monoclinic zirconium(IV) oxide (space group P21/c, #14), Co-for-Zr substitution (Co_Zr), charge 0, spin 5/2, about C1 symmetry, nucleus: O with 1 Co at 2.14 Å and 2 Zr at 2.26 to 2.29 Å, 2.14 Å from the atom with the most spin
functional: HSE06
¹⁷O principal hyperfine coupling constant (smallest in magnitude): 2.23 MHz
¹⁷O HFC principal value A_ii (second largest in magnitude): 10.3 MHz
oxygen-17 hyperfine interaction tensor eigenvalue farthest from zero: -66.6 MHz
core-polarization contribution to the ¹⁷O isotropic hyperfine coupling constant: 23.5 MHz